When Tl₃InCl₆ (P3̄) is calculated with HSEsol, the E_form is -1.15 eV atom⁻¹. We ran r²SCAN+rVV10 on BaAg2O4 (P42/mmc) and found that its E_form is -0.98 eV atom⁻¹. When LiSrAs (P6̄2m) is calculated with r²SCAN+rVV10, the D_calc is 3.95 g cm⁻³, the E_compound − E_competing phases is 30 meV atom⁻¹ and the cohesive energy per atom is 3.40 eV atom⁻¹. When RbNaO (P4/nmm) is calculated with DFT-r2SCAN, the V/N is 17.8 Å³ per atom.